Within ωB97M-V//ωB97X-D3(BJ), the gas-phase reaction e + AlFI₂ → AlI₂ + F⁺ + 2e (remark: not checked against measurements) is found to have a thermochemical threshold energy at 0 K of 23.89 eV.
An interstitial Pd atom (Pdᵢ) in monoclinic zirconium oxide was studied in DFT (r2SCAN), where its distance from the Pd atom to its nearest neighbour, O (charge +4) equals 1.97 Å, its distance from the Pd atom to its nearest neighbour, O (charge +3) equals 1.98 Å and its distance from the Pd atom to its nearest neighbour, O (charge 0) equals 2.06 Å.